Simulation summary

crystal & system & method & remark & segregation energy from a substitutional site in bulk TiSi2 (negative if bound) [eV] \\
\hline
TiSi2 (Strukturbericht C54), (113) twin boundary, Ta on Ti site & substituting on the most open Ti site, one solute atom per 0.72 nm², with a the shortest axis and c the longest & r2SCAN & not checked against measurements & 0.25 \\
Ni on an interfacial Ti site (coherent interface, C54 TiSi2(001) / O-terminated α-quartz SiO2(0001)) & substituting on the most open Ti site, one solute atom per 0.59 nm², matched at 1:1 surface cells, rotated by 0.1°, SiO2 strained by -2.9% and -3.4%, with a the shortest axis and c the longest & r2SCAN & not checked against measurements; an idealized interface, with no sites tried inside the SiO2 & -1.34 \\